Simulation summary

formula & symmetry & system & functional & remark & result & lab value \\
\hline
ordered Zr$_{0.75}$Ti$_{0.25}$CoGe & Pm, No. 6 & - & PET-OMat-S (machine-learned potential) & - & volume 15.2 Å³/atom & - \\
barium tin oxide & I4/mcm, No. 140 & chlorine incorporated on the oxygen sublattice (Cl$_{O}$) (site 2 of 2), 1 of 18 replaced & DFT (r2SCAN) & - & theoretical largest eigenvalue gap in the neighborhood of the Fermi level 0.977 eV; theoretical ε(lowest unoccupied) − ε(highest occupied) 0.000 eV & undoped BaSnO3 (perovskite, Pm-3m): band gap = 3.0 eV (approximate) \\
ZrMgSb & - & (100)-cut slab, approximately 11 Å thick, indexed in the ordered unit cell, with In on the outermost Mg sites & hybrid DFT (HSE06) & - & E$_{vac}$ − E$_{F}$ 3.99 eV & - \\
CoCu$_{2}$SiO$_{5}$ & C2/m, No. 12 & - & DFT (r2SCAN) & - & maximum local spin moment 2.690 Bohr magnetons & - \\
PdMgSrBa(11$\bar{2}$0) slab & R3m, No. 160 & thickness t = 6.9 Å & DFT (PBEsol) & - & electronic DOS in a window of about ±0.2 eV centered on the Fermi energy 0.775 states/eV per atom & - \\
rubidium superoxide & - & (100)-cut slab, ca. 10 Å thick, outermost rubidium exchanged for barium & DFT (r2SCAN) & - & E$_{vac}$ − E$_{F}$ 3.78 eV & - \\
Rh$_{4}$NbHf$_{5}$(110) slab & P4/mmm, No. 123 & thickness t = 9.3 Å & hybrid DFT (HSE06) & doubtful: it includes the strain energy of another functional's geometry & surface energy 1.74 J m-2 & - \\
Zr3Ta5C8 & C2/m & neutral Zr vacancy (site 2 of 2), 48-atom cell & r2SCAN+SOC & - & electronic DOS in a window of about ±0.4 eV centered on the Fermi energy 0.248 states/eV per atom & - \\